V2AlC (P63/mmc), O trapped at a vacancy of C, O next to 6 V by r²SCAN+rVV10 on rescaled r²SCAN geometries (remark: not checked against measurements) -> interstitial O–vacancy binding energy without zero-point correction (positive = attractive) 1.34 eV, O–vacancy binding energy (relative to interstitial O, positive for attraction, with r2SCAN ZPE correction) 1.35 eV